Simulation summary

- Li2 Se2 Sr1 (#164): r2SCAN me* 0.62 m0
- Co4 Hf1 In4 Pt4 Zr3 (#215), tetrahedral magnetic structure: HSE06 density of electronic states g(E) within roughly 0.4 eV on either side of the Fermi level 0.170 states/eV per atom, largest local spin magnetic moment μ_spin 1.901 μ_B
- Pd2 Pt2 Si1 (#65): PET-OMat-S (machine-learned potential) heat of formation -0.5 eV atom⁻¹
- As4 Fe2 Mo1 V1 (#6): PET-OMat-S (machine-learned potential) heat of formation -0.2 eV atom⁻¹
- CdI2-type SiS2 (P-3m1), at 2 GPa: HSE06+D3 me* 0.36 m0
- SeOI2 (P21/m), on the lattice of SOI2: AK13 me* 1.01 m0
- As2 Co6 Sr1 (#123): PET-OMat-S (machine-learned potential) GH 31.25 GPa, polycrystalline Young's modulus (Hill) 83.96 GPa, second-order elastic constant C11 162.5 GPa, second-order elastic constant C12 19.23 GPa, second-order elastic constant C13 85.47 GPa, second-order elastic constant C33 97.80 GPa
- langasite-type Sr₃Fe₃Si₂NbO₁₄, 120° magnetically ordered state: PBEsol mean nearest-neighbor separation 1.847 Å
- alpha-Bi₂SeO₅, +3.6% shear deformation between [001] and [100]: rVV10 harmonic mean of the directional hole effective masses 1.656 m0, strain energy Es 1.796 meV atom⁻¹, σ_shear 0.969 GPa
- rock-salt yttrium monocarbide: HISS+SOC density of electronic states g(E) within roughly 0.2 eV on either side of the Fermi level 0.678 states/eV per atom, Fermi velocity averaged over the Fermi surface 6.468 10⁵ m/s, total energy with respect to the Cmcm structure 178.3 meV atom⁻¹
- C14 Cl8 S2 (#14): HSE06+D3 calculated VBM–CBM gap 3.1 eV
- C10H14N4NiO10 (P-1), at 6 GPa: HSE06 largest local spin magnetic moment μ_spin 1.741 μ_B
- B1 C1 Mo2 Ta1 (#26): RPA@r2SCAN (remark: doubtful: it includes the strain energy of another functional's geometry) heat of formation -0.1 eV atom⁻¹
- Al1 Pt2 (#62), biaxially strained by +0.5% in the (100) plane: r2SCAN V/N 15 Å3/atom
- Ag7 Sn1 (#69): LDA V/N 17 Å3/atom
- Al2 Pd5 Yb1 (#139): r2SCAN V/N 15 Å3/atom